Simulation summary

According to r2SCAN, BaIn₂O₄ [I4₁/amd] has a density of 6.362 g/cc, a mean distance to the closest neighbouring atom of 2.257 Å, a cell parameter a of 6.827 Å, a lattice parameter c of 9.652 Å and a mean In-site bond distance (CN = 4) of 2.224 Å.
According to r2SCAN+SOC, CsNaIn2Br4 [P2/m] has a harmonic average of the effective mass of holes over crystal directions of 1.064 mₑ.
At the HSE06 level, BaSr2SnC [P4/mmm] shows an elastic stiffness c33 of 88.73 GPa, an elastic stiffness c44 of 28.90 GPa, a Poisson's ratio (Hill) of 0.178, a longitudinal sound velocity v_l (polycrystalline) of 4.045 km/s, an isotropic aggregate V_S of 2.533 km/s and a θ_D^el of 263.1 K.
At the PBEsol level, Hf₂CrMn₂Fe [C2/m] shows a lowest Γ-point phonon frequency excluding acoustic modes (imaginary reported as negative) of 142.7 cm^-1.
According to r2SCAN, MgBeCu₂F₈ [P1̄] (remark: doubtful) has an average electron effective mass of 7.61 mₑ.
At the WC level, Zr₂Nb₂AlGa [Cmcm] (remark: doubtful: it includes the strain energy of another functional's geometry) shows an E_mix (ref. ZrNbGa and ZrNbAl, both I4/mmm) of 1.932 meV atom⁻¹.
At the PBEsol level, Y₃Au₃Ag₃Al₂Ga [Imm2] shows a heat of formation of -0.56 eV atom⁻¹.
At the GFN1-xTB (tight binding) level, TiSi₃C₄ [R3m] shows a calculated bandgap of 0.68 eV.
According to r2SCAN, Sn3SiGe4 [Cm] (+3% uniaxial strain along [001]) (remark: without LO-TO splitting) has a maximum zone-center phonon frequency (no LO-TO splitting) of 339 cm^-1.
At the PET-OMAD-S (machine-learned potential) level, Ga₂Al₂N₃P [Pmm2] (remark: without LO-TO splitting) shows a maximum zone-center phonon frequency (no LO-TO splitting) of 642 cm^-1.
According to HSE06, scandium aluminate (ScAlO₃) [Pm3̄m] has a calculated direct gap E_g,dir of 3.832 eV.
At the WC level, layered perovskite NaLaTiO₄ (remark: doubtful: it includes the strain energy of another functional's geometry) shows a heat of formation of -3.03 eV atom⁻¹.
According to PBEsol, Ba3Sc2WO9 [P-3m1] has a heat of formation of -3.14 eV atom⁻¹.
At the LDA level, silver tungsten sulfide (Ag₂WS₄) [I4̄2m] shows a calculated bandgap of 1.27 eV.
According to HSE06, Pb₅Hg₂S₆Se [Imm2] (same cell size and shape as Cd₅Hg₂S₆Se) has a mean distance to the closest neighbouring atom of 2.549 Å and a mean Pb-site bond distance (CN = 4) of 2.633 Å.
At the PBEsol level, CaCdO₂ [P3₁21] shows a total (electronic + ionic) dielectric constant of 14.5.